NbPt₃Ti₂ (Imma), (001)-oriented surface, 17.7 Å film by r2SCAN => E_surf 2.46 J/m^2
CoNiCu6 (P3m1), (11-20) surface, 3.7 Å film by EAM (force field) => E_surf 1.86 J/m^2
Au₃In₂Pd (C2/m), (100)-oriented surface, 17.8 Å film by PBEsol => E_surf 1.13 J/m^2
Cu₂MnNi (I4̄m2), (100)-oriented surface, 7.2 Å film by r2SCAN => E_surf 1.93 J/m^2
Ga₂HfTi₂ (P4/mbm), (100)-oriented surface, 10.8 Å film by WC (remark: doubtful: it includes the strain energy of another functional's geometry) => E_surf 2.22 J/m^2
HfTaNb (P3m1), (11-20) surface, 9.4 Å film by HSE06 (remark: doubtful: it includes the strain energy of another functional's geometry) => E_surf 2.17 J/m^2
SnAu (Pm-3m), (110) surface, 9.9 Å film by HSE06 (remark: doubtful: it includes the strain energy of another functional's geometry) => E_surf 0.38 J/m^2
GaLa₂N₃ (C2/c), (001)-oriented surface, 17.8 Å film by PET-OMat-S (machine-learned potential) => E_surf 1.13 J/m^2